{"formula": "SiMe3(NMe2) adsorbed on fluorinated monoclinic HfO2(-111), with 18.3 F per nm²", "case": "adsorbed without dissociation, 0.76/nm²", "xc": "RPBE-D3//r2SCAN+rVV10", "remark": "not checked against measurements; the surface is metastable, as it has a lower form; a bond of the surface opens", "adsorption energy (negative if bound) [eV]": -1.54}
{"formula": "CF3COOH on clean Ir(111)", "case": "adsorbed without dissociation, 0.98/nm²", "xc": "r2SCAN+rVV10", "remark": "this method missed its lab check", "adsorption energy (negative if bound) [eV]": -0.94}
{"formula": "AlH2(hfac) adsorbed on Rh(111)", "case": "hfac: hexafluoroacetylacetonate", "xc": "rev-vdW-DF2", "remark": "this method missed its lab check; some starts fell apart, so it may be short-lived", "adsorption energy (negative if bound) [eV]": -3.08, "formation energy (against Al(s), H2O(g), CH4(g), HF(g) and H2(g)) [eV]": 5.71}
{"formula": "BMe3 adsorbed on amorphous Al2O3 with 7.2 OH per nm²", "case": "adsorbed without dissociation, 0.90/nm²", "xc": "r2SCAN+rVV10", "remark": "not checked against measurements; one small patch, and a learned potential made the glass; the surface is metastable, as it has a lower form", "adsorption energy (negative if bound) [eV]": -0.99}
{"formula": "Si(NCO)4 adsorbed on bare Cu(111)", "case": "coverage 1.14 per nm², intact", "xc": "r2SCAN+rVV10", "remark": "this method missed its lab check", "adsorption energy (negative if bound) [eV]": -0.80}
{"formula": "N2 adsorbed on α-cristobalite SiO2(101) with 2.4 OSiMe3 and 2.4 OH per nm²", "case": "coverage 0.61 per nm², intact", "xc": "rev-vdW-DF2//r2SCAN+rVV10", "remark": "not checked against measurements; one of several forms of this termination", "adsorption energy (negative if bound) [eV]": -0.19}
{"formula": "SiHMe3 adsorbed on Si0.5Ge0.5(100)-(2×1), with one H on each dimer atom", "case": "coverage 0.82 per nm², intact", "xc": "rev-vdW-DF2//r2SCAN+rVV10", "remark": "not checked against measurements; one random arrangement of the alloy", "adsorption energy (negative if bound) [eV]": -0.32}
{"formula": "N2 adsorbed at the bare (-111) face of monoclinic ZrO2", "case": "adsorbed without dissociation, 0.75/nm²", "xc": "ωB97M-V//r2SCAN+rVV10", "adsorption energy (negative if bound) [eV]": -0.36}